Within DFT (PBEsol), ZrO2 (polar orthorhombic, No. 29) doped with Sc on 6.25% of cation sites and Cl on 3.12% of anion sites (no applied stress, one quasirandom Zr30Sc2O62Cl2 supercell, single-domain homogeneous reversal by way of the T phase (P4_2/nmc)) (remark: not checked against measurements) is found to have a polarization switching barrier of 59.6 meV per formula unit, an energy of the switched state relative to the initial state, with the dopant sites unchanged of 18.2 meV per formula unit and a switched charge density along c divided by two (Ps) of 52.1 μC/cm2.
Within r2SCAN with semicore states, a Zn atom (bonded to 4 O at 1.94 to 2.00 Å) in amorphous Ga-Zn oxide (Ga:Zn = 5:1) (defect-free, quenched sample 7) (remark: such values missed their lab check; a learned potential made the glass) is found to have a ⁶⁷Zn NQCC (C_Q) of 16.2 MHz.
A Ru interstitial in 3R-molybdenum disulphide (space group R3m) was studied in HSE06 hybrid DFT (remark: a lower state may be missing; less sure for a partly filled d or f shell; a charge may not be stable; this method missed its lab check), where its Ec − ε(-1/0) equals 0.18 eV.
Within r2SCAN meta-GGA, a Si-on-Hf antisite defect adjacent to a Si-on-Hf antisite defect in HfSiO4 (hafnium orthosilicate) (space group I4_1/amd) (charge -2, atom: O with 1 Si at 1.58 Å and 1 Hf at 2.06 Å, 2.2 Å from the defect) is found to have a QTAIM atomic charge of O in the ground state of -1.45 e and a defect-induced change in the Bader charge on oxygen of 0.03 e.